First-principles data

Formula; Functional; Remark; Work of separation to the crystal's plain, relaxed faces [J/m²]; Work of cleaving the perfect crystal on the boundary's planes [J/m²]
(22-1)/(001)[1-10] Σ3 asymmetric tilt GB in CsCl-structured RhAl; r²SCAN; not checked against measurements; 4.05; 5.32